First-principles data

InGaAlTe3 (indium gallium aluminum telluride) [#8] by HSE06+D3 -> unit-cell edge length a 18.07 Å, b 4.157 Å, unit cell dimension c 10.84 Å, D_calc 5.018 g cm⁻³, mean distance to the closest neighbouring atom 2.624 Å, conventional unit-cell parameter β 104.9 degrees
Hf2Zr6ON [Fm-3m] by r2SCAN meta-GGA -> density of electronic states g(E) within roughly 0.2 eV on either side of the Fermi level 0.771 states/eV per atom
Ba4Bi2S (barium bismuth sulfide) [#139] by MACE-MPA-0+D3(BJ) (machine-learned potential) -> E_form -1.18 eV/atom
Hf4ZnGaN2 [P-6m2], +2% uniaxial strain along [11-20] by r2SCAN meta-GGA -> mean atomic volume 15.5 Å^3/atom
Rb2NbVS4 (rubidium niobium vanadium sulfide) [#187] by TM -> calculated band gap 0.18 eV
intermetallic Ni7AuIn4 [#187] by SCAN (remark: doubtful: the cell isn't fully relaxed) -> density of electronic states g(E) within roughly 0.4 eV on either side of the Fermi level 0.685 states/eV per atom
SrHOCl [#186] by DFT (PBEsol) -> ΔE relative to C2/m -6.71 meV atom⁻¹
Co3Si (cobalt silicide) [#59] by PBEsol+DMFT -> largest screened d-shell local moment in the paramagnetic phase 0.429 μ_B, instantaneous d-shell moment (maximum over sites) 1.468 μ_B, ratio of the quasiparticle effective mass to the band mass 1.716
Lu6In2O [Fm-3m] by AM05 (remark: doubtful: it includes the strain energy of another functional's geometry) -> E_form -0.88 eV/atom
K2ZnSnSe4 (potassium zinc tin selenide) [#121], on the lattice of Tl2ZnSnSe4 by DFT (PBEsol) -> incompressibility 26 GPa
MnGeSb2O8 [Cmmm] by r2SCAN meta-GGA (remark: not the ground state) -> E_form -1.67 eV/atom
Ta2AuNiCu2In2 [P-4m2] by HSE06 hybrid DFT -> mean atomic volume 15.9 Å^3/atom
Al4SiO8 [#12], -2.4% biaxial strain in the (001) plane by PET-OMat-S+D3(BJ) (machine-learned potential) -> mean atomic volume 9.3 Å^3/atom
intermetallic Cu3Sn [#194], +1.5% shear strain between [0001] and [11-20] by DFT (PBEsol) (remark: doubtful) -> density of electronic states g(E) within roughly 0.2 eV on either side of the Fermi level 0.287 states/eV per atom
intermetallic V2Ni3 [#63] by HSE03 -> density of electronic states g(E) within roughly 0.2 eV on either side of the Fermi level 0.386 states/eV per atom, spin polarisation near the Fermi level 13.33 %, maximum spin magnetic moment on a single atom 0.953 μ_B
BeCdHgS3 [P3m1] by r2SCAN meta-GGA -> electron effective mass m* 0.16 m₀
Mo3CrN4 (molybdenum chromium nitride) [#166] by r2SCAN meta-GGA (remark: doubtful) -> density of electronic states g(E) within roughly 0.2 eV on either side of the Fermi level 0.478 states/eV per atom, maximum spin magnetic moment on a single atom 2.801 μ_B
LiAgSc2Se4 (lithium silver scandium selenide) [#82] by r²SCAN+D3(BJ) -> directional harmonic mean hole mass ⟨1/mh*⟩⁻¹ 1.793 m₀
ordered GeSe0.25Te0.75 [#8], +1.8% shear strain between [010] and [001] by r2SCAN meta-GGA -> calculated minimum direct energy gap 0.504 eV
Ti6AlGa2N3 (titanium aluminum gallium nitride) [#12] by HSE06 hybrid DFT -> density of electronic states g(E) within roughly 0.4 eV on either side of the Fermi level 0.303 states/eV per atom
trinickel phosphide (Ni3P) [#82] by r2SCAN meta-GGA -> density of electronic states g(E) within roughly 0.4 eV on either side of the Fermi level 0.617 states/eV per atom
intermetallic Mg6RhPt5 [#65], -3% uniaxial strain along [010] by r2SCAN meta-GGA -> d_max from Mg to its first coordination shell 3.439 Å, mean lateral strain ε_lat 1.516 %
inverse perovskite Sc3InN, at 1.5 GPa by HSEsol -> calculated band gap 0.00 eV
La4AsTe7 [#115] by DFT (PBEsol) -> unit-cell edge length a 4.407 Å, unit cell dimension c 18.40 Å, D_calc 7.081 g cm⁻³, mean distance to the closest neighbouring atom 3.200 Å